| compound | system | functional | remark | log10 of the unblocked reaction probability per gas-surface encounter at 300 °C (no blocking by the layer) |
|---|---|---|---|---|
| the reaction NH3* → NH2* + H* on Mo(110) precovered with 1.1 PhMe per nm² | 1.75 nm² cell | harmonic transition-state theory on optB88-vdW//rev-vdW-DF2 | the same calculation in rev-vdW-DF2 missed its lab check on clean surfaces' barriers; any barrier to entering the layer is left out | -0.5 |